Compound; Space group; Functional; Largest squared coupling factor of the thickness-shear mode [%]; Maximum e31,f [C m⁻²]; (e31,f²/ε)_max [GPa]
Na5Ba4SrMg5Ga5Se20; I-4; DFT (r2SCAN); 14.8; 1.01; 9.1